Calculated properties

an O vacancy in amorphous InGaZnO4 of low density (4.75 g/cm³), mean over O sites bonded to 2 In + 1 Zn | r2SCAN meta-GGA (remark: a learned potential made the glass; not checked against measurements) | energy relative to the average O site, charge +2 -0.16 eV